PBE predicts that a (010)-oriented InGaAlP<sub>3</sub> surface (#8) (film thickness 4.0 Å) has an average nearest-neighbor distance of 2.346 Å, a distance between the top and bottom atomic planes of the slab of 2.453 Å and a minimum interatomic distance of 2.306 Å.

LDA predicts that a 2D form of HfSeTe (#156) (4-layer) has a density of states N(E) averaged over approximately E<sub>F</sub> ± 0.2 eV of 0.232 states/eV per atom.

r2SCAN gives an antimony dopant on a sulfur site (site 4 of 4) in Sn<sub>4</sub>S<sub>5</sub>TeSe<sub>2</sub> (#8) (1 of 10 replaced) a density of states N(E) averaged over approximately E<sub>F</sub> ± 0.4 eV of 0.164 states/eV per atom.

PBE predicts that a neutral silicon antisite on the niobium site in Ti<sub>2</sub>NbTaSi<sub>4</sub> (#47) (32-atom cell, μ<sub>i</sub> = μ<sub>i</sub>(pure element)) has a defect formation enthalpy ΔH<sub>f</sub> of 1.33 eV.

PET-OMAD-S+D3(BJ) (machine-learned potential) predicts that In<sub>5</sub>Ga<sub>3</sub>Te<sub>2</sub>Se<sub>2</sub>S<sub>4</sub> (#156) has a cell volume per atom of 25.4 Å3/atom.

r2SCAN gives a (11-20)-oriented GaSbP<sub>6</sub> surface (#160) (film thickness 14.5 Å) a theoretical VBM–CBM gap of 0.00 eV.

PBE gives a bromine dopant on a sulfur site in a sheet of GeS (1 of 16 replaced) (remark: doubtful: the moment doesn't fit the electron count, so bands are partly filled on this k-mesh) a total spin magnetic moment of the cell of 0.500 μ_B and a maximum local spin moment of 0.030 μ_B.

r2SCAN+D4 predicts that a (110)-oriented 3C-SiC surface (d<sub>slab</sub> = 12.3 Å, hydrogen termination) has an electron affinity χ of 3.10 eV.

PET-OMat-S (machine-learned potential) predicts that Pt substituting for Co in HfCo2 (Fd-3m) (1 in 16) has a substitution energy E<sub>sub</sub> of -0.84 eV.

PET-OMat-S (machine-learned potential) gives LaPd<sub>2</sub>Pt<sub>3</sub> (#65) a ΔH<sub>f</sub> of -0.69 eV/atom.

MACE-MPA-0+D3(BJ) (machine-learned potential) predicts that a 2D form of Sb<sub>2</sub>Ge<sub>3</sub>O<sub>9</sub> (#176) (2-layer) has a cleavage energy E<sub>cl</sub> of 0.75 J m-2.

PBE predicts that a (001)-oriented FeB-type MnB surface (#62) (film thickness 6.2 Å) has a net magnetization of 0.84 Bohr magnetons per atom.

PBE+D3(BJ) predicts that a 2D form of Sb<sub>4</sub>As<sub>3</sub>Br<sub>3</sub> (#12) (number of layers: 1) has a cleavage energy E<sub>cl</sub> of 0.37 J m-2.

EAM (force field) gives a (001)-oriented Ag surface (film thickness 16.2 Å) a surface energy of 0.70 J m-2. When Ag (Fm-3m) is measured, the mean surface energy is 1.1 J/m² (solid-vapour, at the melting point).

PBE+D3(BJ) predicts that an arsenic dopant on a selenium site (site 5 of 7) in ordered SnS<sub>0.25</sub>Se<sub>1.75</sub> (#156) (1 of 21 replaced) has a unit cell dimension a of 3.848 Å, a c lattice constant of 23.07 Å, an average bond length at the dopant site (3 nearest neighbors) of 2.710 Å and a relative variation of the volume per atom of -1.993 %.

PBE+rVV10L gives the (110) surface of rock-salt ScN (Fm-3m) (9.5 Å film) (remark: doubtful: it includes the strain energy of another functional's geometry) a surface energy of 2.94 J m-2.

PBEsol predicts that the (11-20) surface of KCrS2 (R-3m) (7.2 Å film) has a surface energy of 0.64 J m-2.

PET-OMat-S (machine-learned potential) gives La<sub>3</sub>Sc (#44) a polycrystalline shear modulus in the Voigt-Reuss-Hill approximation of 11.75 GPa, a Hill Young's modulus E<sub>H</sub> of 30.86 GPa, a Voigt-Reuss-Hill Poisson ratio ν<sub>VRH</sub> of 0.313, an aggregate compressional wave velocity V<sub>P</sub> of 2.773 km/s, an aggregate shear-wave velocity V<sub>S</sub> of 1.447 km/s and a Debye characteristic temperature from elastic data of 148.6 K.

PBEsol predicts that ferroelectric LiNbO<sub>3</sub> has a theoretical VBM–CBM gap of 3.51 eV. In the lab, it shows a band gap of 4.0 eV (trigonal).

HSE06@PBE gives a (11-20)-oriented LiNbO<sub>2</sub> surface (#194) (film thickness 7.2 Å) a theoretical VBM–CBM gap of 0.82 eV.

LDA gives a (110)-oriented ordered Ta<sub>0.5</sub>Nb<sub>0.5</sub>C surface (#123) (film thickness 4.4 Å) (remark: doubtful) a density of states N(E) averaged over approximately E<sub>F</sub> ± 0.2 eV of 0.405 states/eV per atom.

revPBE predicts that a (111)-oriented film of Mg<sub>3</sub>Lu (thickness ≈ 10 Å, Li substituted for the outermost Lu) has a density of states N(E) averaged over approximately E<sub>F</sub> ± 0.2 eV of 0.682 states/eV per atom.

HSE06@PBE gives a (111)-oriented vacancy-ordered double perovskite Cs<sub>2</sub>PbCl<sub>6</sub> surface (#225) (film thickness 12.5 Å) a theoretical lowest direct bandgap of 2.693 eV.

PBE+D3(BJ) gives a sheet of Bi2InSb3Te9 (Cm) (1 layer) a ΔH<sub>f</sub> of -0.09 eV/atom.